Simulation summary

At the r2SCAN level, Ti₂TaN₃ (space group R32) shows a basal-plane ρ_e-ph at room temperature of 40.11 μΩ cm, a c-axis electron-phonon resistivity at room temperature of 66.04 μΩ cm, a λ of 0.809 and a mean free path of electrons at room temperature of 2.122 nm.
At the r2SCAN level, infinite-layer SrCuO2 (space group P4/mmm) shows a basal-plane ρ_e-ph at room temperature of 7.209 μΩ cm, a c-axis electron-phonon resistivity at room temperature of 838.9 μΩ cm, a λ of 0.151 and a mean free path of electrons at room temperature of 20.48 nm.
At the r2SCAN level, Re3Ru5 (space group P-6m2) shows a basal-plane ρ_e-ph at room temperature of 10.05 μΩ cm, a c-axis electron-phonon resistivity at room temperature of 14.64 μΩ cm, a λ of 0.501 and a mean free path of electrons at room temperature of 7.426 nm.
According to r2SCAN, Sn₂Zr₃HfN₂ (space group P3m1) has a basal-plane ρ_e-ph at room temperature of 15.65 μΩ cm, a c-axis electron-phonon resistivity at room temperature of 52.67 μΩ cm, a λ of 0.542 and a mean free path of electrons at room temperature of 6.317 nm.
At the r2SCAN level, SrNiGeN (space group P4/nmm) shows a basal-plane ρ_e-ph at room temperature of 34.42 μΩ cm, a c-axis electron-phonon resistivity at room temperature of 84.29 μΩ cm, a λ of 0.337 and a mean free path of electrons at room temperature of 6.840 nm.
According to r2SCAN, Mo₃Nb₂N₅ (space group P6̄m2) has a basal-plane ρ_e-ph at room temperature of 58.95 μΩ cm, a c-axis electron-phonon resistivity at room temperature of 91.70 μΩ cm, a λ of 1.189 and a mean free path of electrons at room temperature of 2.246 nm.
According to r2SCAN, Zn₂Y₃Sr (space group P4/mmm) (at the lattice parameters of SrCa₃Zn₂) has a basal-plane ρ_e-ph at room temperature of 84.43 μΩ cm, a c-axis electron-phonon resistivity at room temperature of 145.0 μΩ cm, a λ of 0.717 and a mean free path of electrons at room temperature of 1.815 nm.
According to r2SCAN, W₃Nb₂C₂N₃ (space group P3m1) has a basal-plane ρ_e-ph at room temperature of 26.94 μΩ cm, a c-axis electron-phonon resistivity at room temperature of 47.81 μΩ cm, a λ of 0.350 and a mean free path of electrons at room temperature of 9.631 nm.